First-principles data

rev-vdW-DF2//r²SCAN+rVV10 run on bare C54-TiSi2(001), MoO2Cl2 adsorbed on a full inhibitor layer of 3-hexyne (bound by hexyne → C6H9* + H*; 2.6 per nm²), less one molecule per cell,, 1.57 nm² cell (remark: not checked against measurements; its electronic state is in doubt; the slab has a lower form) finished: non-dissociative adsorption energy (negative if bound) = -4.39 eV
PBE0-D3(BJ)//ωB97X-D3(BJ) run on gas-phase DEA pathway from Bi(SH)3 to the fragment anion SH⁻ and its neutral counterpart Bi(SH)2 (remark: not checked against measurements) finished: thermodynamic energy threshold E_thr at 0 K = 0.14 eV
r²SCAN ΔSCF run on rutile TiO2 in P42/mnm, V_Ti center, charge -4, atom: O with 2 Ti at 1.80 to 1.81 Å, 2.1 Å from the defect (remark: such values missed their lab check) finished: O 1s binding energy shift with respect to the pristine bulk = -0.45 eV, O 1s BE shift due to initial-state effects, relative to the perfect lattice = -0.36 eV, final-state contribution to the O 1s core-level shift relative to the perfect crystal = -0.09 eV
rev-vdW-DF2//r²SCAN+rVV10 run on MgCl2(10-14), reaction Mg* + Cl* + H2O(g) → Mg(OH)* + HCl(g) at a top Mg atom (originally bonded to 5 Cl), 1.56 nm² cell (remark: not checked against measurements) finished: ligand uptake energy (negative = exothermic) = -0.01 eV